Calculated properties

Within r²SCAN, the Ti-F pair (Ti on Ru's site and F off-centre on a vacant Ru site) in Ru (space group P63/mmc) (96-site supercell, 3.11 Å apart, on lattice sites 2.65 Å apart, sharing no host neighbours, F beside 3 Ru) is found to have a shortest fluorine-ruthenium distance of 2.16 Å and a displacement of F from the ideal lattice site of 0.70 Å.